First-principles data

| formula | symmetry | functional | ΔEf [eV/atom] |
|---|---|---|---|
| La2Sn2O5 | #11 | r2SCAN+rVV10 | -2.67 |
| Ni2WO6 | #147 | r2SCAN+U | -1.50 |
| MnPd7 | Fm-3m | r2SCAN | -0.20 |
| BeIn2Al6SiN10 | P1 | HSE06 | -1.10 |
| LiSi3BO8 | #2 | r2SCAN | -2.86 |
| Th4AuAs3 | #221 | r2SCAN+rVV10 | -1.34 |
| NaSbBrF3 | #148 | r2SCAN | -2.22 |
| cesium acetylide (Cs2C2) | #189 | r2SCAN | 0.19 |